Simulation summary

According to PBEsol, bismuth replacing arsenic (BiAs) in Sr2As in I4/mmm (1 out of 10) has a substitution energy of 0.4 eV.

At the PBEsol level, platinum replacing palladium (PtPd) in C11b Ti2Pd (1 out of 9) shows a substitution energy of -0.8 eV.

According to PBEsol+D3, mercury replacing gallium (HgGa) (site 3 of 6) in Ga6AlP6As in R3m (1 out of 18) (remark: doubtful: it includes the strain energy of another functional's geometry) has a substitution energy of 1.5 eV.

According to optB88-vdW, Sc substituting for Hf in HfNiAuAl in P-3m1 (1 in 8) (remark: doubtful: it includes the strain energy of another functional's geometry) has a substitution energy of -0.4 eV.

At the PBEsol level, Rh substituting for Ir in IrCo3Ag3Cu in P-4m2 (1 in 4) shows a substitution energy of -0.5 eV.

At the r2SCAN level, zirconium replacing yttrium (ZrY) (site 1 of 2) in LaY4In5 in P4/mmm (1 out of 16) shows a substitution energy of 0.9 eV.

At the r2SCAN level, cadmium replacing thallium (CdTl) (6-fold site) in Nb2Tl5S4Br9 in C2/m (1 out of 10) shows a substitution energy of 1.4 eV.

According to r2SCAN, lead replacing bismuth (PbBi) in Sc5SnBi4 in I4/m (1 out of 12) has a substitution energy of 1.1 eV.